Simulation summary

At the r²SCAN level, an O atom (neighbours Ga at 1.81 Å (which has 4 O), Zn at 1.93 Å (4 O), Zn at 1.95 Å (4 O)) in low-density a-InGaZnO$_4$ model with ρ = 5.24 g·cm⁻³ (melt-quench model no. 5, without defects) (remark: not checked against measurements; a learned potential made the glass) shows an initial-state oxygen 1s core-electron binding energy minus its mean value in the film without defects of -0.76 eV.